First-principles data

| crystal | symmetry | system | theory | result |
|---|---|---|---|---|
| InAsSe$_{3}$ | R-3, No. 148 | - | a learned potential, on slabs that it relaxed and DFT didn't | mean surface energy of the equilibrium shape, from slabs that a learned potential relaxed and DFT didn't 0.22 J/m²; share of the equilibrium shape on its main form of face, from slabs that a learned potential relaxed and DFT didn't 59 %; flatness of the equilibrium shape, from slabs that a learned potential relaxed and DFT didn't 1.3; elongation of the equilibrium shape, from slabs that a learned potential relaxed and DFT didn't 1; sphericity of the equilibrium shape, from slabs that a learned potential relaxed and DFT didn't 0.91 |
| TaIrTi$_{6}$Sr$_{16}$O$_{32}$ | P4/mmm, No. 123 | - | r²SCANh | calculated band gap 1.68 eV |
| NbGa$_{2}$ intermetallic | I4$_{1}$/amd, No. 141 | - | r²SCAN | shear modulus 65 GPa; Young's modulus 169 GPa |
| Cd$_{2}$Zn$_{3}$I$_{8}$ (cadmium zinc iodide) | P2$_{1}$/m, No. 11 | - | r²SCAN+rVV10 | bulk modulus 15 GPa |
| Al3VO6 | P-1 | (001) surface | r²SCAN+U | surface energy 1.69 J/m² |
| Ag11Cr6O24 | C2/m | - | r²SCAN+U | formation energy -1.11 eV per atom |
| LaTa$_{7}$O$_{19}$ (lanthanum tantalum oxide) | P-6c2, No. 188 | - | HSE | calculated band gap 4.72 eV |
| MgCdS$_{2}$ (magnesium cadmium sulfide) | R-3m, No. 166 | - | r²SCAN+rVV10 | volume 18.8 Å³ per atom |
| Hf$_{12}$O$_{23}$ (hafnium oxide) | P1, No. 1 | - | r²SCAN | density 10.46 g/cm³; energy above competing phases 47 meV/atom; cohesive energy 7.75 eV/atom |
| Mn5Si3B | P63/mcm | - | r²SCAN | largest atomic moment 2.65 μB; magnetisation 1.42 T; size of the spin polarisation at Fermi level 12 %; lead of parallel spins over the best other order 108 meV per magnetic atom |
| KCuSc$_{2}$S$_{4}$ (potassium copper scandium sulfide) | Cmcm, No. 63 | - | HSE | calculated band gap 1.66 eV |
| SbTe2F6 | P-1 | - | a fit to the RPA's screening (on r²SCAN's bands) | inverse range of the screening 1.24 Å⁻¹ |
| Fe$_{4}$SiAs$_{2}$ | I4/mcm, No. 140 | - | r²SCAN | magnetic moment 1.28 μB per atom |
| Bi$_{2}$S (bismuth sulfide) | P-3m1, No. 164 | (0001) facet | r²SCAN | work function 5.32 eV |
| ZrPt$_{6}$Sn intermetallic | Fm-3m, No. 225 | (111) facet, slab: large | BEEF-vdW, on RPBE's structures | adsorption energy of O by BEEF-vdW -0.26 eV |
| KMo3Te3 | P63/m | - | r²SCAN+rVV10 | formation energy -0.57 eV per atom |
| Be$_{3}$TeSe$_{2}$ | Cmc2$_{1}$, No. 36 | carriers: holes | HSE | hole mass in HSE06 without spin-orbit coupling, in the lightest direction 0.49 mₑ; hole mass in HSE06 without spin-orbit coupling, in the heaviest direction 0.99 mₑ; assured density-of-states mass of the holes in HSE06 without spin-orbit coupling 0.82 mₑ; complexity factor of the holes in HSE06 without spin-orbit coupling 1.3; assured complexity factor of the holes in HSE06 without spin-orbit coupling 1.3; least vertical distance from the holes' band to the next, near its edge, in HSE06 without spin-orbit coupling 0.00 eV |
| NaLiF2 | Pnma | - | r²SCAN | shear modulus 33 GPa; Young's modulus 83 GPa |
| Hf$_{3}$Sn$_{2}$N$_{2}$ (hafnium tin nitride) | P-3m1, No. 164 | - | r²SCAN | volume 17.5 Å³ per atom |
| Pt$_{7}$AuSb$_{16}$ (platinum gold antimonide) | P-1, No. 2 | - | r²SCAN+rVV10 | volume 22.9 Å³ per atom |
| LuTa2C3 | Immm | (001) surface | the study of adsorption in HSE06 (starting from r²SCAN's structures) | adsorption energy of H by HSE06 -0.30 eV |
| Mg$_{2}$HfPd$_{2}$ intermetallic | I4/mmm, No. 139 | - | r²SCAN | volume 17.8 Å³ per atom |
| La$_{2}$TeO$_{6}$ | P2$_{1}$2$_{1}$2$_{1}$, No. 19 | - | r²SCAN | mean surface energy of the equilibrium shape 1.02 J/m²; share of the equilibrium shape on its main form of face 27 %; flatness of the equilibrium shape 1.01; elongation of the equilibrium shape 1.07; sphericity of the equilibrium shape 0.94; formation energy of a 5 nm particle -2.619 eV per atom |
| YO(OH) | I4/m | - | r²SCAN | magnetic moment 0.00 μB per atom |